Crystal & Case & Method & Remark & Result \\
\hline
SiHF₂* dissociation into SiF₂* and H* on the Si-terminated C49-TiSi₂(021) surface (a < c < b) & - & rev-vdW-DF2 & the barrier may be too low, as DFT didn't follow the whole path & Si-H distance in the transition state (breaking bond) 2.18 Å; magnitude of the transition state's imaginary frequency (rigid slab) 227 cm-1; net Bader charge on the adsorbate in the transition state -0.71 e; zero-point correction to the forward barrier -0.09 eV \\
H atom transfer from adsorbed SiH₃F to the Si-terminated (112) surface of tetragonal MoSi₂, leaving SiH₂F* & - & rev-vdW-DF2 & - & Si-H distance in the transition state (breaking bond) 1.66 Å; magnitude of the transition state's imaginary frequency (rigid slab) 100 cm-1; net Bader charge on the adsorbate in the transition state -0.27 e; zero-point correction to the forward barrier -0.07 eV \\
the reaction SiH3F* → SiH2F* + H* on W(110) & - & rev-vdW-DF2 & it probably has a faster way to split & Si-H distance in the transition state (breaking bond) 1.95 Å; magnitude of the transition state's imaginary frequency (rigid slab) 426 cm-1; net Bader charge on the adsorbate in the transition state -0.75 e; zero-point correction to the forward barrier -0.04 eV \\
the reaction SiHN(C(CH3)(NCH3))(CH3)* → SiN(C(CH3)(NCH3))(CH3)* + H* on Ru(0001) & - & rev-vdW-DF2 & - & Si-H distance in the transition state (breaking bond) 2.10 Å; magnitude of the transition state's imaginary frequency (rigid slab) 357 cm-1; net Bader charge on the adsorbate in the transition state -0.26 e; zero-point correction to the forward barrier -0.08 eV \\
splitting of adsorbed SiH₃I into adsorbed SiH₂I and one hydrogen adatom on the silicon-terminated (210) face of TiSi (axis lengths b < c < a) & - & rev-vdW-DF2 & it probably has a faster way to split & Si-H distance in the transition state (breaking bond) 1.96 Å; magnitude of the transition state's imaginary frequency (rigid slab) 567 cm-1; net Bader charge on the adsorbate in the transition state -0.87 e; zero-point correction to the forward barrier -0.07 eV \\
reaction SiH4* → SiH3* + H* on Si-terminated CoSi2(111) precovered with 3.6 CO per nm² & supercell area of 1.12 nm² & rev-vdW-DF2 & - & Si-H distance in the transition state (breaking bond) 1.74 Å; magnitude of the transition state's imaginary frequency (rigid slab) 566 cm-1; net Bader charge on the adsorbate in the transition state -0.18 e; zero-point correction to the forward barrier -0.06 eV \\
SiH₄(ads) → SiH₃(ads) + H(ads) on Mo(110) at a Cl precoverage of 5.3 nm⁻² & supercell area of 1.12 nm² & rev-vdW-DF2 & the layer rearranges into a higher form than its reference, and a lower one may exist & Si-H distance in the transition state (breaking bond) 2.04 Å; magnitude of the transition state's imaginary frequency (rigid slab) 456 cm-1; net Bader charge on the adsorbate in the transition state -0.64 e; zero-point correction to the forward barrier -0.05 eV \\
surface step Si₃H₈* + Cl* ⟶ SiH₃SiH₂SiH₂* + HCl* on NiSi₂(111) terminated by Si & - & rev-vdW-DF2 & - & Si-H distance in the transition state (breaking bond) 1.87 Å; H-Cl distance in the transition state (forming bond) 1.59 Å; magnitude of the transition state's imaginary frequency (rigid slab) 851 cm-1; net Bader charge on the adsorbate in the transition state -0.30 e; zero-point correction to the forward barrier -0.12 eV \\
elementary step SiHCl₂* → SiCl₂* + H* at the Co/Si-terminated (100) surface of CoSi & - & rev-vdW-DF2 & - & Si-H distance in the transition state (breaking bond) 2.22 Å; magnitude of the transition state's imaginary frequency (rigid slab) 311 cm-1; net Bader charge on the adsorbate in the transition state -0.08 e; zero-point correction to the forward barrier -0.05 eV \\